DFT results

We ran MACE-MPA-0 (machine-learned potential) on alpha-lead dioxide (Pbcn) (-1.6% [100] uniaxial strain) and found that its strain-induced change in total energy is 0.849 meV atom⁻¹ and its applied uniaxial stress (σ > 0 for tension) is -1.150 GPa. When PuIn3 (P4/mmm) (+0.8% biaxial strain in the (001) plane) is calculated with PET-OMat-S (machine-learned potential) (remark: not the ground state), the strain-induced change in total energy is 0.752 meV atom⁻¹ and the mean biaxial stress (tension positive) is 0.594 GPa. We ran r²SCAN+D3(BJ) on Lu2Br5 (P21/m) (+3% [010] uniaxial strain, lateral dimensions fixed) and found that its strain-induced change in total energy is 5.884 meV atom⁻¹ and its applied uniaxial stress (σ > 0 for tension) is 2.118 GPa. When tin monosulfide (SnS) (Imm2) (+2% [001] uniaxial strain, lateral dimensions fixed) is calculated with vdW-DF3-opt1, the strain-induced change in total energy is 2.779 meV atom⁻¹ and the applied uniaxial stress (σ > 0 for tension) is 1.909 GPa. We ran MACE-MPA-0 (machine-learned potential) on SrB2PbO6 (R-3) ((0001) plane strained biaxially by -1.5%) and found that its strain-induced change in total energy is 3.550 meV atom⁻¹ and its mean biaxial stress (tension positive) is -2.897 GPa. We ran DFT (r2SCAN) on YAlGeO5 (Pbam) (+1.12% [100]/[001] shear strain) and found that its strain-induced change in total energy is 0.475 meV atom⁻¹ and its shearing stress is 1.271 GPa. When Hg4SSeTe2 (I-4) ((100) plane strained biaxially by +1.6%) is calculated with MACE-MPA-0 (machine-learned potential), the strain-induced change in total energy is 1.833 meV atom⁻¹ and the mean biaxial stress (tension positive) is 0.556 GPa. We ran MEAM (force field) on PtCu3 (Pmm2) (-2% uniaxial strain along [010]) (remark: doubtful: it relaxed to a cell whose proportions differ from the given one's by over 8%) and found that its strain-induced change in total energy is 2.766 meV atom⁻¹ and its applied uniaxial stress (σ > 0 for tension) is -3.438 GPa.